| formula | space group | system | method | remark | result |
|---|---|---|---|---|---|
| wurtzite CoO(0001) with 5.7 bridging OH per nm² (a model of cobalt's native oxide) | - | reaction [C6H5N]H* + MoCl5 → [C6H5N]MoCl4* + HCl at a full inhibitor layer of aniline (bound by aniline + OH* → C6H6N* + H2O; 3.6 per nm²), 1.40 nm² cell | HSE06-D3(BJ)//r2SCAN+rVV10 | not checked against measurements; from a constrained structure, not a true saddle; its electronic state is in doubt; the adsorbed precursor is ionized, so this holds only at about one per cell | activation energy from the adsorbed state 0.93 eV |
| reaction Si(CH3)3(N(CH3)2)* → Si(CH3)2(N(CH3)2)* + CH3* on Mo(110) | - | - | optB88-vdW//rev-vdW-DF2 | the same calculation in rev-vdW-DF2 missed its lab check | activation barrier relative to the adsorbed reactant 0.63 eV; apparent activation energy relative to the gas-phase reactant -0.54 eV |
| InGaZnO4 with an amorphous structure | - | O atom (bonded to 1 Ga and 3 Zn; 3.32 Å from the defect) at an O vacancy (charge +2; the missing O was bonded to 1 In, 2 Ga and 1 Zn; nearest metals In at 2.3 Å, Zn at 2.3 Å, Ga at 2.4 Å, Ga at 2.7 Å and Ga at 2.9 Å) | r2SCAN meta-GGA | not checked against measurements; a learned potential made the glass; includes a lasting rearrangement of the glass; without the cell's charged background, about 0.2 eV higher per unit of positive charge; with the core hole its sign may differ | O 1s XPS binding energy shift (initial-state approximation) referenced to the mean of all O sites in the defect-free film -0.01 eV; O 1s binding energy shift without final-state effects, relative to the same atom in the absence of the defect -0.47 eV |
| the reaction Ru(C2H5)* + O* → Ru(CH3CH)* + OH* on Ru(10-15) | - | - | harmonic transition-state theory on optB88-vdW//rev-vdW-DF2 | the same calculation in rev-vdW-DF2 missed its lab check on barriers | base-10 logarithm of the per-site forward rate constant in s⁻¹ at 200 °C and unit coverages 1.3; base-10 logarithm of the per-site forward rate constant in s⁻¹ at 300 °C and unit coverages 3.3; base-10 logarithm of the per-site forward rate constant in s⁻¹ at 400 °C and unit coverages 4.7; log₁₀(k_−1/s⁻¹), reverse step, per site with θ = 1 for each reacting adsorbate, T = 300 °C 4.0 |
| cubic nickel silicide NiSi2 | Fm-3m, cubic | suspended (111)-oriented film, 1.24 nm in thickness,, 12 atomic layers, both faces Si-terminated and cut 0.78 Å above the next Ni layer, with 8 H atoms/nm² adsorbed in an ordered layer on the top face, 300 K, current along [10-1], by projection on atomic spheres | r2SCAN meta-GGA | - | ballistic conductance fraction on the H adatoms 1.0 %; relative contribution of atomic layer 1 from the top (silicon) to the ballistic conductance 4.6 %; relative contribution of atomic layer 2 from the top (nickel) to the ballistic conductance 14.4 %; relative contribution of atomic layer 3 from the top (silicon) to the ballistic conductance 2.6 %; relative contribution of atomic layer 4 from the top (silicon) to the ballistic conductance 4.0 %; relative contribution of atomic layer 5 from the top (nickel) to the ballistic conductance 14.8 % |
| amorphous In-Ga-Zn oxide (In:Ga:Zn = 1:3:2) | - | O atom (bonded to 2 Ga at 1.81 to 1.82 Å), defect-free, quenched sample 5 | LAK on r2SCAN geometries | such values missed their lab check; a learned potential made the glass; the sign means little, as η is near 1 | ¹⁷O QCC (C_Q) -4.82 MHz |
| gaseous CH3N(CH3)CH2CHCH2 | - | - | PBE0-D3(BJ) | - | minimum C-H distance 1.080 angstrom; maximum C-H bond length 1.11 angstrom; d_min(C-C) 1.320 angstrom; longest bonded C-C distance 1.49 angstrom; minimum C-N distance 1.440 angstrom; maximum C-N bond length 1.45 angstrom |
| low quartz (SiO2) | - | H-O pair (H_{i}–O_{i}), charge -1, atom: O with 2 Si at 1.58 to 1.72 Å, part of the defect | r2SCAN meta-GGA | - | net Bader charge on O in the ground state -1.60 e; Bader charge difference Δq of O (defective minus pristine crystal) 0.02 e |